{"formula": "Sr2PbGe2", "sg": "Cmmm", "xc": "MACE-MPA-0 (machine-learned potential)", "volume per atom [Å3/atom]": 30}
{"formula": "Pb3ZnSSe3", "sg": "Amm2", "xc": "HSE06", "volume per atom [Å3/atom]": 28}
{"formula": "CoPd3Se6", "sg": "R-3", "xc": "r2SCAN", "volume per atom [Å3/atom]": 20}
{"formula": "YBiSe", "sg": "P4/nmm", "xc": "r2SCAN", "volume per atom [Å3/atom]": 27}
{"formula": "HgCu2SbS4", "sg": "Fmm2", "xc": "PBEsol", "volume per atom [Å3/atom]": 22}
{"formula": "Ti3Mn3Cr2", "sg": "R-3m", "xc": "PBEsol", "volume per atom [Å3/atom]": 12}
{"formula": "InGa3P2Sb2", "sg": "P-4m2", "xc": "HSE06", "volume per atom [Å3/atom]": 26}
{"formula": "Y5Sc3As7P", "sg": "R3m", "xc": "PET-OMAD-S (machine-learned potential)", "volume per atom [Å3/atom]": 22}